DFT results

We ran r²SCAN+rVV10 on AgAl$_5$Se$_8$ in P-42m, #111 (at 300 K) and found that its cubic forces at classical thermal displacements percent of harmonic is 18, its four phonon percent of heat carrying phonons scattering is 14 and its tunnelling percent of conductivity is 6.

When O 1s core-level photoemission in OZn in F-43m, #216 (reference: IrO2, in space group 136) is calculated with r²SCAN, the binding energy from the valence band top is 529.02 eV, the binding energy shift is -0.98 eV, the initial state part of the shift is -2.42 eV and the screening part of the shift is 1.44 eV.

When Sr3Al4O9 in P-1 is calculated with r²SCAN, the highest phonon frequency is 909 cm-1, the highest longitudinal phonon frequency at gamma is 909 cm-1, the mean phonon frequency is 404 cm-1, the Debye temperature of the mean phonon frequency is 775 K, the widest phonon gap is 37 cm-1 and the zero point energy is 75.1 meV/atom.

When GaLiSe$_2$ in Pna2$_1$, #33 is calculated with r²SCAN, the refractive indices for light polarised (along a) is 2.316, the refractive indices for light polarised (along b) is 2.259 and the refractive indices for light polarised (along c) is 2.315.